Calculated properties

Task: estimate the r2SCAN meta-GGA result for the bound O–vacancy pair, with the vacancy on the C site, in columbium carbide in Fm-3m, No. 225 (nearest neighbors of O: 6 Nb).
Answer: closest O-Nb contact 2.39 Å and off-center displacement of O from the vacancy at the nearest ideal C site 0.00 Å